Computed values

Compound & Symmetry & System & Functional & Result \\
\hline
ordered Ge0.25Si0.75 & P3m1 & ε_biax = -1.2% in the (0001) plane & PET-OMat-S (machine-learned potential) & strain energy per atom 3.843 meV atom⁻¹; mean in-plane stress (negative in compression) -2.500 GPa \\
Rb2Cr2O7 & C2/c & +1.5% uniaxial strain along [010] & DFT (LDA) & strain energy per atom 0.248 meV atom⁻¹; σ_uniaxial (tensile > 0) 0.579 GPa \\
HfGe2SiO8 & Pmmm & +1.5% uniaxial strain along [001], other dimensions held & SevenNet-0 (machine-learned potential) & strain energy per atom 3.225 meV atom⁻¹; σ_uniaxial (tensile > 0) 6.666 GPa \\
ordered Cd0.25Zn0.75S & P3m1 & ε_biax = -1.5% in the (0001) plane & PET-OMat-S+D3(BJ) (machine-learned potential) & strain energy per atom 3.873 meV atom⁻¹; mean in-plane stress (negative in compression) -2.019 GPa \\
Pd2SrAs2 & I4/mmm & under biaxial strain of +3% in the (001) plane, other dimensions fixed & DFT-r2SCAN & strain energy per atom 19.63 meV atom⁻¹; mean in-plane stress (negative in compression) 5.022 GPa \\
NiCoMn2 & P2/m & ε_biax = +2.4% in the (001) plane & SevenNet-0 (machine-learned potential) & strain energy per atom 9.292 meV atom⁻¹; mean in-plane stress (negative in compression) 5.169 GPa \\
W2SSeTe2 & P3m1 & ε_biax = +3% in the (0001) plane & rev-vdW-DF2 & strain energy per atom 22.89 meV atom⁻¹; mean in-plane stress (negative in compression) 5.314 GPa \\
AlIn5As6 & P3m1 & ε_biax = -1.5% in the (0001) plane & PET-MAD-S 1.6+D3(BJ) (machine-learned potential) & strain energy per atom 4.809 meV atom⁻¹; mean in-plane stress (negative in compression) -1.919 GPa \\
PbTiCl3I3 & - & sheet, +1.6% biaxial strain in its plane & DFT-PBEsol & strain energy per atom 0.479 meV atom⁻¹; mean in-plane 2D stress (positive = tensile) 0.210 N/m \\
carobbiite (potassium fluoride) & - & ε_[001] = +1%, uniaxial & PET-OMAD-S+D3(BJ) (machine-learned potential) & strain energy per atom 0.413 meV atom⁻¹; σ_uniaxial (tensile > 0) 0.722 GPa \\
ferroelectric orthorhombic zirconia & - & ε_biax = -1% in the (001) plane & CHGNet 0.3.0 (machine-learned potential) & strain energy per atom 2.207 meV atom⁻¹; mean in-plane stress (negative in compression) -3.121 GPa \\
Ti2GaC MAX phase & P63/mmc & +5.4% shear strain between [0001] and [11-20] & PET-OMAD-S (machine-learned potential) & strain energy per atom 12.46 meV atom⁻¹; σ_shear 5.435 GPa \\